At the HSE level, Hg5InI (#44) shows a computed band gap of 0.00 eV.

According to HSE, Tl2AgMnCl6 (#87) has a computed band gap of 0.00 eV.

At the r²SCAN level, Ba2RhPt3In4 (#115) shows a computed band gap of 0.00 eV.

According to r²SCAN, NbWPd (#129) has a computed band gap of 0.00 eV.

According to HSE, La3Al5O12 garnet has a computed band gap of 5.20 eV.

According to r²SCAN+U, Ba2NiNbO6 (Fm-3m) has a computed band gap of 0.00 eV.

According to HSE, Li2RaMnV2O8 (#147) has a computed band gap of 3.82 eV.

According to HSE, MnHf3Se8 (R-3m) has a computed band gap of 0.00 eV.

According to r²SCAN, La2Ag3Au2 (#12) has a computed band gap of 0.00 eV.

According to r²SCAN, SrCu2SiSe4 (#23) has a computed band gap of 0.65 eV.

According to r²SCAN, Rb2NpO2F4 (C2/m) has a computed band gap of 1.69 eV.

At the HSE level, Ag3Cl8 (#12) shows a computed band gap of 0.88 eV.

According to HSE, C2H4K2N8O2 (#14) has a computed band gap of 5.46 eV.

According to r²SCAN+rVV10, C10H12O2 (#2) has a computed band gap of 5.36 eV.

At the HSE level, Na3POSe3 (#36) shows a computed band gap of 3.00 eV.

According to HSE, CuPuSnS3 (#11) has a computed band gap of 1.68 eV.

At the HSE level, HoBi(AsO4)2 (#119) (remark: 4f levels left out) shows a computed band gap of 4.71 eV.

According to HSE, Ag3Sb4F24 (#220) has a computed band gap of 0.00 eV.

At the HSE level, H5IO6 (#14) shows a computed band gap of 4.68 eV.

At the HSE level, Ir2ZnSn2 (#164) shows a computed band gap of 0.00 eV.

According to HSE, potassium tetrahydrogallate (#62) has a computed band gap of 6.24 eV.

According to GW (G₀W₀@r²SCAN), CaHfN2 (R-3m) has a computed band gap of 1.61 eV.

According to r²SCAN, TiTa5W2 (#139) has a computed band gap of 0.00 eV.

According to r²SCAN+rVV10, Rb4CrNp3S8 (R-3m) has a computed band gap of 0.00 eV.